First-principles data

Within r2SCAN, DyAsS [Pnma, no. 62] is found to have a L* of 73, a CIELAB red-green coordinate a* of 1, a b* coordinate in CIELAB colour space of 10 and a C* of 10.

Within r2SCAN, Gd2Cu(SeO3)4 [P21/c, no. 14] is found to have a m(Gd) of 6.90 Bohr magnetons and a m(Cu) of -0.67 Bohr magnetons.